Compound, Space group, System, Method, Remark, Result
bare W(110), -, "reaction HfCp(NMe2)3 → Hf(NMe2)3* + C5H5* (HfCp(NMe2)3 = (cyclopentadienyl)tris(dimethylamido)hafnium), 1.13 nm² cell, gas at 10 Pa", transition-state theory on optB88-vdW//r2SCAN+rVV10, r2SCAN+rVV10 missed its lab check on sticking probabilities; a higher saddle may lie on the way; crowded by its periodic images; the adsorbed molecule has a nearly broken bond; the saddle may be that of another motion; with estimated vibrations, "log k (base 10, k in s⁻¹) for the surface reaction from the adsorbed state at 250 °C -0.1"
"initially bare MgO(100), after replacing 0.7 O per nm² by 2 F each", -, 1.41 nm² cell, HSE06//r2SCAN+rVV10, -, "change in vacuum level on surface modification, aligned to the potential in the slab interior 0.43 eV"
reaction NiCp2(g) + 2 SiH4(g) → NiSi2(s) + 2 CpH(g) + 3 H2(g), -, -, ωB97M(2) with measured sublimation enthalpies and rev-vdW-DF2's formation energy of the solid, the same calculation in ωB97M-V missed its lab check, ΔHr at 298 K -1.24 eV
bare anatase TiO2(101), -, "ordered monolayer of the carboxylic acid C13H26O2 (R-COOH → RCOO* + H*, R = dodecyl, H* on a surface anion), 2.58 molecules per nm², 1 per cell", BEEF-vdW on rev-vdW-DF2 geometries, not checked against measurements, SAM formation energy per molecule vs the unfunctionalized surface and gas-phase precursor (negative if exothermic) -1.69 eV
an extra Mo atom in amorphous Nb2O5, -, Fermi level at mid-gap, DFT (r2SCAN), not checked against measurements; a learned potential made the glass, preferred charge state 6 e
hexagonal C, P6₃/mmc, "graphite-type, tensile axis ∥ [21̄1̄0], all other σij = 0", rev-vdW-DF2, not checked against measurements, engineering tensile strain at peak stress 30 %
the gas-phase ion-pair formation e⁻ + IrI(CO)2 → IrI(CO)⁻ + CO⁺ + e⁻, -, -, CCSD(T)//ωB97X-D3(BJ), not checked against measurements, thermochemical threshold at 0 K 13.11 eV
amorphous InGaZnO4 (cooled at 3 K/ps), -, "O atom (bonded to 1 In and 3 Zn; 3.75 Å from the defect) at an O vacancy holding two H (charge 0; as two H on metals; the missing O was bonded to 3 In and 1 Zn; nearest metals Zn at 1.9 Å, In at 2.2 Å, In at 2.2 Å, In at 2.3 Å and Ga at 3.1 Å)", DFT (r2SCAN), not checked against measurements; a learned potential made the glass; with the core hole its sign may differ, "ΔEB(O 1s, initial state) with respect to the pristine-film O average 0.03 eV; initial-state ΔBE(O 1s) vs. the same atom without the defect 0.09 eV"